DFT results

strontium titanium molybdenum oxide Sr2TiMoO6 (Fm-3m, No. 225) | HISS | density of states within about 0.2 eV of the Fermi level: 0.280 states/eV per atom | elastic constant C11: 366.8 GPa | elastic constant C12: 135.8 GPa | elastic constant C44: -152.3 GPa
intermetallic NiCu8In5 (Amm2, No. 38) | WC (remark: doubtful: it includes the strain energy of another functional's geometry) | formation energy: 0.09 eV per atom
H-type La2Si2O7, uniaxial strain ε = +0.8% along [010] | HSE | calculated band gap: 6.83 eV
MgAg2GeSe4 (P1, No. 1) | r2SCAN+rVV10 (remark: doubtful: it includes the strain energy of another functional's geometry) | formation energy: -0.50 eV per atom
intermetallic Mg2Y3 (P4/mmm, No. 123) | HSE12s | calculated band gap: 0.00 eV
LuSiNO2 (Imma) | B1WC | onset of strong absorption (10 per μm): 5.960 eV | reflectance at 589 nm: 14.02 % | refractive index at 589 nm: 2.197 | extinction coefficient at 589 nm: 0.000 | refractive index at 193 nm: 2.916 | extinction coefficient at 193 nm: 0.394
La3AsS3 (P21/m, No. 11) | GGA-PBEsol | calculated band gap: 0.16 eV
intermetallic Co3Sn2 (P4/mmm, No. 123), in the unit cell of Co3Ga2 | GGA-PBEsol (remark: doubtful) | net magnetic moment: 0.22 μB per atom
LaCoNb2O7Br (P4/mmm, No. 123), biaxial ε_∥ = +1.5%, (001) plane | r²SCAN | strain normal to the (001) plane: -1.148 %
intermetallic W2Mo4AlGa (P-1, No. 2), P-1 ordering | N12 | calculated band gap: 0.00 eV
palladium sulfide PdS (P63/mmc, No. 194) | GGA-PBEsol (remark: doubtful) | mean Fermi velocity: 3.797 10⁵ m/s
kesterite Cu2ZnSiS4 (I-4), on the lattice of Cu2ZnGeS4 | HSE | calculated band gap: 2.82 eV [measured: unstrained Cu2ZnSiS4 (phase not stated): optical gap = 3.25 eV (300 K, unpolarized, absorption)]
intermetallic ScTa2Al4 (I4/mmm, No. 139) | r²SCAN | calculated band gap: 0.00 eV
intermetallic RhCo (C2/m, No. 12) | r²SCAN | density of states within about 0.2 eV of the Fermi level: 1.050 states/eV per atom | mean Fermi velocity: 3.355 10⁵ m/s | spin polarisation near the Fermi level: -42.59 % | largest spin moment on one atom: 2.085 μB
NbPt4Se8Te2 (P3m1, No. 156), biaxial ε_∥ = +0.8%, (0001) plane | rVV10 | density of states within about 0.4 eV of the Fermi level: 0.401 states/eV per atom | energy relative to the unstrained cell: 1.295 meV/atom | mean in-plane stress, positive in tension: 1.023 GPa
Mn3Cu5 (P2/m) | MACE-MPA-0 (machine-learned potential) | elastic Debye temperature: 353.1 K